Calculated properties

Task: estimate the rVV10 result for Mn4RuTa (F-43m, cubic) (+1% isotropic strain within the (111) plane).
Answer: electronic DOS in a window of about ±0.2 eV centered on the Fermi energy 1.078 states/eV per atom, elastic strain energy 3.521 meV atom⁻¹ and mean in-plane stress σ∥ (positive = tensile) 4.617 GPa